Simulation summary

## clean W(110) surface, reaction [C5H14NSi]* + HfCl4 → Cl* + [C5H14NSi]HfCl3* at a full inhibitor layer of (dimethylamino)trimethylsilane (bound by SiMe3(NMe2) → SiC5H14N* + ½ H2; 2.0 per nm²), slab cell with a surface area of 1.48 nm²
rev-vdW-DF2//r²SCAN+rVV10 results
remark: not checked against measurements
reaction energy (from the separated reactants to the adsorbed products): -1.36 eV

## Al,Ti-codoped polar orthorhombic (Pca2_1) ZrO2 with Al on 12.5% and Ti on 6.25% of the cation sites and compensating vacancies on 3.12% of the O sites, cell relaxed to zero stress, single Zr26Al4Ti2O62 SQS, lowest-energy polarization inversion path found with no imposed uniformity, 32 f.u.
DFT (r2SCAN) results
remark: not checked against measurements
switching barrier: 8.5 meV per formula unit

## cubic rocksalt (B1) AlN with zinc and molybdenum substituting 12.5% and 4.17% of the cations, respectively, stress-free, Al40Zn6Mo2N48 SQS supercell, one configuration
DFT (LDA) results
remark: the same calculation in r2SCAN+rVV10 missed its lab check
energy relative to the wurtzite phase: 210.4 meV per formula unit

## bare TiN(100) surface, C atom (bonded to 2 O and C, and to N of the surface) of intact adsorbed CF3COOH, adsorption density 0.86 nm⁻²
r²SCAN on r²SCAN+rVV10 geometries results
remark: at best metastable, as a reacted form is lower
Bader charge of C (ground state): 1.49 e
Bader charge of C (with the core hole, counting its charge): 0.30 e
adsorbate's gain of Bader electrons with the core hole (which overstates the charge transfer): 0.96

## the gas-phase reaction AgCl(C2Me2) → AgCl + butyne, C2Me2: 2-butyne, butyne: 2-butyne
CCSD(T)//PBE0-D3(BJ) results
remark: not checked against measurements
bond dissociation enthalpy at 298 K: 120.0 kJ/mol

## an isolated pair of neutral Sc and Ga atoms, lowest electronic state found, relative to the separate atoms
scalar-relativistic LDA results
remark: not checked against measurements
interaction energy (1.1 Å apart): 60.55 eV
interaction energy (1.2 Å apart): 38.78 eV
interaction energy (1.3 Å apart): 24.86 eV
interaction energy (1.4 Å apart): 15.94 eV
interaction energy (1.5 Å apart): 10.14 eV
interaction energy (1.6 Å apart): 6.325 eV

## clean Mo(110) surface, surface Mo atom (bonded to 10 Mo, and to Cl and Ti of the adsorbate; 0.1 Å below the adsorbate-free surface's top heavy atom; one of 2 alike) beside intact adsorbed TiCl4, adsorption density 0.89 nm⁻²
RPBE ΔSCF on r²SCAN+rVV10 geometries results
remark: its lab check passed, but had no case like this; partly dissociated, with a bond stretched by over 18%; at best metastable, as a reacted form is lower
core-level Mo 3d5/2 binding energy (from the Fermi level, calibrated to one measured line): 227.54 eV
core-level Mo 3d5/2 binding-energy shift (relative to the substrate's own line): -0.35 eV

## amorphous RuO2 film on Ru(0001) bearing 3.8 OH/nm² (model of the native oxide on Ru), MoCl5 adsorbed on a full inhibitor layer of acetic acid (bound by AcOH + OH* → C2H3O2* + H2O; 3.8 per nm²), less one molecule per cell,, slab cell with a surface area of 1.57 nm²
optB88-vdW//r²SCAN+rVV10 results
remark: not checked against measurements; its electronic state is in doubt; one patch of a glass that a learned potential made; the reference layer relaxed to a lower form
molecular adsorption energy (negative if bound): -1.84 eV